[GGA-PBEsol] MnFe2Ni (R-3m), (11-20) surface, 6.1 Å film (remark: doubtful): mean distance to the nearest neighbour = 2.402 Å, distance between the film's outermost nuclei = 5.009 Å, shortest distance between two atoms = 2.373 Å
[r2SCAN meta-GGA] Ta4NbW (P4/mmm), (110) surface, 9.2 Å film: mean distance to the nearest neighbour = 2.725 Å, distance between the film's outermost nuclei = 6.866 Å, shortest distance between two atoms = 2.678 Å
[r2SCAN meta-GGA] (110)-oriented cubic TiVFeCo surface (F-43m), 6.1 Å thick (remark: doubtful): mean distance to the nearest neighbour = 2.459 Å, distance between the film's outermost nuclei = 4.361 Å, shortest distance between two atoms = 2.402 Å
[GGA-PBEsol] Fe7Si (I4/mmm), (100) surface, 5.9 Å film: mean distance to the nearest neighbour = 2.386 Å, distance between the film's outermost nuclei = 3.999 Å, shortest distance between two atoms = 2.364 Å
[r2SCAN meta-GGA] (010)-oriented orthorhombic Ti6O surface (Cmmm), 8.1 Å thick: mean distance to the nearest neighbour = 2.174 Å, distance between the film's outermost nuclei = 6.734 Å, shortest distance between two atoms = 2.003 Å
[r2SCAN meta-GGA] (010)-oriented monoclinic Ba2YS3 surface (C2/m), 6.3 Å thick: mean distance to the nearest neighbour = 2.815 Å, distance between the film's outermost nuclei = 4.535 Å, shortest distance between two atoms = 2.653 Å
[r2SCAN meta-GGA] (11-20)-oriented trigonal Ti3MoAl2 surface (P-3m1), 8.9 Å thick: mean distance to the nearest neighbour = 2.674 Å, distance between the film's outermost nuclei = 7.026 Å, shortest distance between two atoms = 2.592 Å
[r2SCAN meta-GGA] Rb4NiO4 (C2/m), (010) surface, 6.3 Å film: mean distance to the nearest neighbour = 2.136 Å, distance between the film's outermost nuclei = 5.610 Å, shortest distance between two atoms = 1.772 Å
[HSE06+D3] Hf2ZrS4Se2 (C2), sheet, 1 layer: mean distance to the nearest neighbour = 2.564 Å, height between the outermost atoms = 3.211 Å, lattice constant a = 6.367 Å, lattice constant b = 11.02 Å
[r2SCAN meta-GGA] (11-20)-oriented rhombohedral SrCu2Sn surface (R-3m), 4.4 Å thick: mean distance to the nearest neighbour = 2.658 Å, distance between the film's outermost nuclei = 2.530 Å, shortest distance between two atoms = 2.500 Å
[r2SCAN meta-GGA] (001)-oriented orthorhombic NbPtGe surface (Pnma), 3.7 Å thick: mean distance to the nearest neighbour = 2.525 Å, distance between the film's outermost nuclei = 2.604 Å, shortest distance between two atoms = 2.463 Å
[r2SCAN meta-GGA] Sr2Pd2Ga (Immm), (100) surface, 6.5 Å film: mean distance to the nearest neighbour = 2.749 Å, distance between the film's outermost nuclei = 4.712 Å, shortest distance between two atoms = 2.470 Å